DFT results

With BEEF-vdW on rev-vdW-DF2 geometries, we obtain for an ordered monolayer of the silanetriol C8H20O3Si (O-H* + R-Si(OH)3 → O-Si(OH)2R* + H2O, R = octyl) on Si(111), with one OH on each top Si atom (remark: this kind of calculation missed its lab check; the silanes aren't cross-linked) a packing density with the lower energy per molecule (3.13 vs. 3.91) of 3.13 molecules/nm².
With r2SCAN+rVV10 on rev-vdW-DF2 geometries, we obtain for an ordered monolayer of the carboxylic acid C8H8O2 (R-COOH → RCOO* + ½ H2, R = benzyl) on (111) face of bare iridium (remark: this kind of calculation missed its lab check) a surface density that minimises the energy per adsorbed molecule (3.93, 4.49 and 5.24 compared) of 3.93 molecules/nm².
Calculations on an ordered monolayer of the sulfonic acid C12H26O3S (R-SO3H → RSO3* + ½ H2, R = dodecyl) on unmodified RuAl (110) surface with BEEF-vdW on rev-vdW-DF2 geometries (remark: this kind of calculation missed its lab check; r2SCAN+rVV10's magnetism here may be an artefact) yield a packing density with the lower energy per molecule (3.19 vs. 3.99) of 3.19 molecules/nm².
Calculations on an ordered monolayer of the phosphonic acid C10H6F17O3P (R-PO(OH)2 → RPO3H* + ½ H2, R = 1H,1H,2H,2H-perfluorodecyl) on unmodified NiAl (110) surface with rev-vdW-DF2 (remark: this kind of calculation missed its lab check) yield a surface density that minimises the energy per adsorbed molecule (2.47, 2.89 and 3.46 compared) of 2.89 molecules/nm².
Calculations on an ordered monolayer of the carboxylic acid C12H22O2 (R-COOH → RCOO* + ½ H2, R = undec-10-enyl) on bare Ag(111) with r2SCAN+rVV10 on rev-vdW-DF2 geometries (remark: this kind of calculation missed its lab check) yield a surface density that minimises the energy per adsorbed molecule (3.97, 4.63 and 5.56 compared) of 5.56 molecules/nm².
Calculations on an ordered monolayer of the thiol C10H5F17S (R-SH → RS* + H*, R = 1H,1H,2H,2H-perfluorodecyl, H* on a surface anion) on unmodified MgO (100) surface with optB88-vdW on rev-vdW-DF2 geometries (remark: this kind of calculation missed its lab check; at one density or more, protons moved, so the layer isn't quite the equation's product) yield a surface density that minimises the energy per adsorbed molecule (2.84, 3.25 and 3.79 compared) of 3.79 molecules/nm².
Calculations on an ordered monolayer of the amine C12H27N (R-NH2 → RNH2*, R = dodecyl) on unpassivated tetragonal W₂N(001) slab with the β-Mo₂N structure with BEEF-vdW on rev-vdW-DF2 geometries (remark: this kind of calculation missed its lab check) yield a packing density with the lower energy per molecule (3.64 vs. 5.46) of 3.64 molecules/nm².
With r2SCAN+rVV10 on rev-vdW-DF2 geometries, we obtain for an ordered monolayer of the alcohol C8H18O (R-OH → RO* + ½ H2, R = octyl) on (111) face of bare aluminum (remark: this kind of calculation missed its lab check) a surface density that minimises the energy per adsorbed molecule (3.63, 4.15 and 4.84 compared) of 3.63 molecules/nm².
With optB88-vdW on rev-vdW-DF2 geometries, we obtain for an ordered monolayer of the sulfonic acid C12H26O3S (R-SO3H → RSO3* + H*, R = dodecyl, H* on a surface anion) on clean rutile SnO₂ (110) surface (remark: this kind of calculation missed its lab check; sensitive to the slab's thickness; at one density or more, not every molecule is bonded to the surface) a surface density that minimises the energy per adsorbed molecule (2.33, 3.11 and 4.66 compared) of 2.33 molecules/nm².
With optB88-vdW on rev-vdW-DF2 geometries, we obtain for an ordered monolayer of the carboxylic acid C8H8O2 (R-COOH → RCOO* + ½ H2, R = benzyl) on (111) face of bare copper (remark: this kind of calculation missed its lab check) a surface density that minimises the energy per adsorbed molecule (3.64, 4.55 and 5.21 compared) of 4.55 molecules/nm².
Calculations on an ordered monolayer of the carboxylic acid C12H22O2 (R-COOH → RCOO* + H*, R = undec-10-enyl, H* on a surface anion) on bare m-HfO₂(001) surface with rev-vdW-DF2 (remark: this kind of calculation missed its lab check; at one density or more, includes a rearrangement of the surface) yield a packing density with the lower energy per molecule (2.53 vs. 3.79) of 2.53 molecules/nm².
Calculations on an ordered monolayer of the alcohol C10H5F17O (R-OH → RO* + H*, R = 1H,1H,2H,2H-perfluorodecyl, H* on a surface anion) on unmodified AlN (101̄0) surface with optB88-vdW on rev-vdW-DF2 geometries (remark: this kind of calculation missed its lab check) yield a surface density that minimises the energy per adsorbed molecule (2.16, 2.59 and 3.24 compared) of 2.16 molecules/nm².
With r2SCAN+rVV10 on rev-vdW-DF2 geometries, we obtain for an ordered monolayer of the carboxylic acid C9H18O2 (R-COOH → RCOO* + ½ H2, R = octyl) on (0001) face of bare titanium (remark: this kind of calculation missed its lab check; r2SCAN+rVV10's magnetism here may be an artefact; at one density or more, a carboxylate has bent over, and binds through its carbon too; at one density or more, without spin, though the layer may be magnetic) a surface density that minimises the energy per adsorbed molecule (3.85, 4.49 and 5.39 compared) of 3.85 molecules/nm².
Calculations on an ordered monolayer of the phosphonic acid C11H26NO3P (R-PO(OH)2 → RPO3H* + ½ H2, R = 11-aminoundecyl) on bare Ta(110) with rev-vdW-DF2 (remark: this kind of calculation missed its lab check) yield a surface density that minimises the energy per adsorbed molecule (3.72, 4.35 and 5.21 compared) of 3.72 molecules/nm².
With rev-vdW-DF2, we obtain for an ordered monolayer of the phosphonic acid C10H6F17O3P (R-PO(OH)2 → RPO3* + H2, R = 1H,1H,2H,2H-perfluorodecyl) on (111) face of bare rhodium (remark: this kind of calculation missed its lab check) a surface density that minimises the energy per adsorbed molecule (2.3, 2.68 and 3.22 compared) of 3.22 molecules/nm².
With r2SCAN+rVV10 on rev-vdW-DF2 geometries, we obtain for an ordered monolayer of the alkyne C8H6 (R-C≡CH → RCC* + ½ H2, R = phenyl) on (0001) face of bare cobalt (remark: this kind of calculation missed its lab check) a surface density that minimises the energy per adsorbed molecule (3.17, 3.81 and 4.76 compared) of 3.81 molecules/nm².
Calculations on an ordered monolayer of the alcohol C4H10O (R-OH → RO* + H*, R = butyl, H* on a surface anion) on bare m-ZrO₂(001) surface with rev-vdW-DF2 (remark: this kind of calculation missed its lab check) yield a packing density with the lower energy per molecule (2.48 vs. 3.73) of 2.48 molecules/nm².
Calculations on an ordered monolayer of the phosphonic acid C7H9O3P (R-PO(OH)2 → RPO3H* + ½ H2, R = benzyl) on (111) face of bare gold with r2SCAN+rVV10 on rev-vdW-DF2 geometries (remark: this kind of calculation missed its lab check; without the herringbone reconstruction) yield a surface density that minimises the energy per adsorbed molecule (3.43, 3.92 and 4.58 compared) of 3.43 molecules/nm².
Calculations on an ordered monolayer of the thiol C12H10S (R-SH → RS* + ½ H2, R = biphenyl-4-yl) on (111) face of bare nickel with BEEF-vdW on rev-vdW-DF2 geometries (remark: this kind of calculation missed its lab check) yield a surface density that minimises the energy per adsorbed molecule (3.21, 3.85 and 4.81 compared) of 3.21 molecules/nm².